Ag4SeTe (space group Pc), (010) surface, 8.7 Å film by DFT-PBEsol -> CBM depth below vacuum 4.3 eV
Si3C2Ge (space group Imm2), (100) surface, 9.6 Å film by DFT (LDA) -> CBM depth below vacuum 4.9 eV
ordered GaSe₀.₅S₀.₅ (space group R3m, no. 160), free-standing 2D crystal, 3-layer-thick film by optB88-vdW (remark: doubtful) -> CBM depth below vacuum 4.7 eV
ordered Mg₀.₅Zn₀.₅O(110) (space group P4/mmm, no. 123), 8.5 Å slab by DFT-PBEsol -> CBM depth below vacuum 3.3 eV
Sn₂Ge₂SSe₃ (space group Pm, no. 6), free-standing 2D crystal, 1-layer slab by DFT-PBE (remark: doubtful) -> CBM depth below vacuum 3.9 eV
Zn₃MgS₂Se₂(112̄0) (space group P3m1, no. 156), 7.8 Å slab by HSE06@PBE -> CBM depth below vacuum 3.2 eV
niobium oxide (Nb₂O₅) (space group P2₁/m, no. 11), free-standing 2D crystal, 2-layer-thick film by HSE06@PBE -> CBM depth below vacuum 5.7 eV [measured: Nb2O5 (phase not stated): electron affinity 4.25 eV]
Sb3GaSe2S2Te2, sheet by r2SCAN+D3(BJ) (remark: doubtful) -> CBM depth below vacuum 4.6 eV